Calculated properties

## Nb4Ba5LiO15 [No. 166]
r2SCAN results
shear modulus: 70.9 GPa
Young's modulus: 180 GPa
Poisson ratio: 0.27
density: 6.23 g/cm³
hydrostatic bulk modulus: 132 GPa
universal anisotropy index: 0.27

## Sr2CoP2O8 [No. 14]
r²SCAN+U results
elastic constant (C11): 142 GPa
elastic constant (C12): 46.0 GPa
elastic constant (C13): 59.0 GPa
elastic constant (C22): 111 GPa
elastic constant (C23): 51.6 GPa
elastic constant (C33): 134 GPa

## CoCaPN [No. 129]
r2SCAN results
mean interband ε2 from 800 to 2500 nm: 6.4

## In2AuPtCa [No. 129]
r2SCAN results
states at the Fermi level: 0.47 per eV per atom

## ZrF4·3H2O [P21/c]
HSE06 results
calculated least direct gap: 7.41 eV
calculated band gap with spin-orbit coupling: 7.41 eV

## PdRh4La7 [No. 8]
r2SCAN results
states at the Fermi level: 0.70 per eV per atom

## Sc3MnRh4 [P4/mmm]
r2SCAN results
unscreened plasma energy of free electrons: 4.24 eV
lowest plasmon: 10.43 eV
plasmonic quality −ε1/ε2 at 633 nm: 0.41
sunlight absorbed by an opaque piece: 41 %
daylight through a 10 nm film: 39 %
width of hyperbolic range: 0.00 eV

## Ga6MnY2 [No. 225]
r2SCAN results
interband ε2 (0.5 eV): 33
interband ε2 (0.75 eV): 33
interband ε2 (1 eV): 27
interband ε2 (1.25 eV): 24
interband ε2 (1.5 eV): 24
interband ε2 (2 eV): 26